Simulation summary

We ran LDA on a neutral Ce vacancy defect (v<sub>Ce</sub>) in CeNi<sub>2</sub>Al<sub>3</sub> intermetallic in P6/mmm, no. 191 (cell size N<sub>atoms</sub> = 36) and found that its average DOS within approximately ±0.4 eV of the Fermi level is 1.637 states/eV per atom.
We ran r2SCAN+SOC on a (001)-oriented surface of rocksalt SrPo (10.1 Å thin film) and found that its calculated smallest direct gap is 1.499 eV.
When Cd at the Pd position (Cd<sub>Pd</sub>) (site 1 of 3) in Pd<sub>2</sub>Au<sub>3</sub>Cu intermetallic in C2/m, no. 12 (1 out of 12) is calculated with vdW-DF-cx (remark: doubtful: it includes the strain energy of another functional's geometry), the substitution energy is -0.66 eV.
When Y<sub>4</sub>RhNi intermetallic in C2/c, no. 15 is calculated with SOGGA (remark: doubtful: it includes the strain energy of another functional's geometry), the formation energy from the elements is -0.36 eV atom⁻¹.
When ThNAt in P4/nmm, no. 129 is calculated with MS0, the effective mass of electrons is 0.75 mₑ.
When a neutral O vacancy defect (v<sub>O</sub>) in Ba<sub>3</sub>OS<sub>2</sub> in P-3m1, no. 164 (cell size N<sub>atoms</sub> = 24) is calculated with r²SCAN, the mean radial displacement of the defect's first coordination shell (positive outward) is 0.148 Å and the maximum change in position of a host atom is 0.150 Å.
We ran r²SCAN on the (11-20) surface of YNi4GaAl2 in R-3m (8.0 Å film) and found that its vacuum work function is 4.36 eV.
When a neutral Ba vacancy (next to 2 Se and 4 Te) in Ba4SeTe3 in Cmmm (32-atom cell, from the pure elements) is calculated with r2SCAN+D3(BJ), the formation energy is 7.03 eV.